Computed values

At the PBEsol level, a triangle-shaped iridium nanoisland containing 10 atoms on the (111) terrace of iridium [Fm-3m] (enclosed by square-microfacet (A) steps, one atom high on bulk lattice sites, without reconstruction, 6×6 slab supercell) shows an energy released on atomic relaxation of 1.28 eV, an average bond distance d_avg within the island of 2.610 angstrom and an average elevation Δz above the pristine terrace of 2.12 angstrom.